DFT results

BaAl2Fe2O7 [P63/m], at 4.5 GPa by HSE => stiffness matrix element C44 74.07 GPa, largest atomic spin magnetic moment 4.170 Bohr magnetons, ν_VRH 0.305, longitudinal wave speed c_L in a polycrystal 7.626 km/s, transverse wave speed c_T in a polycrystalline solid 4.038 km/s, θ_D^el 583.8 K
CaTiH6 [R-3m] by PET-MAD-S 1.6 (machine-learned potential) (remark: doubtful: the cell is unstable against strain in DFT) => stiffness matrix element C44 23.50 GPa, ν_VRH 0.254, longitudinal wave speed c_L in a polycrystal 5.656 km/s, transverse wave speed c_T in a polycrystalline solid 3.250 km/s, θ_D^el 505.8 K